{"formula": "3C-carborundum", "sg": "F-43m, no. 216", "case": "Ta_Si center, defects of charge +1 at 1 × 10²⁰ cm⁻³, no scattering by free electrons or holes", "xc": "r2SCAN + T-matrix and Boltzmann transport", "remark": "this method missed its lab check on dopants that give free carriers; the defect's scattering is probably a little low", "lattice thermal conductivity κ_L at 300 K including only the force-constant perturbation of the defect [W m⁻¹ K⁻¹]": 333}